crystal & system & functional & remark & ΔE$_{seg}$ relative to the lowest-energy bulk site in CoSi$_2$ (negative values favor segregation) [eV] \\
\hline
asymmetric 61.9° (1 $\bar{5}$ 5)/($\bar{7}$ $\bar{1}$ 1) Σ17 CSL boundary in CoSi$_2$ (CaF2 structure) decorated with C interstitials & site at rank 97 of 107 in descending stability according to a machine-learned interatomic potential, solute atoms per area 0.99 nm⁻² & DFT (PBEsol) & not checked against measurements & 1.50 \\